Calculated properties

When a C atom (bonded to 2 H and 2 C; one of 2 alike) of gaseous 1,3-cyclohexadiene (chd) (molecule in isolation) is calculated with r2SCAN on r2SCAN+rVV10 geometries, the initial-state Bader charge of C (no core hole) is 0.06 e and the atoms-in-molecules (AIM) charge on C with the core vacancy present and its charge counted is -1.06 e.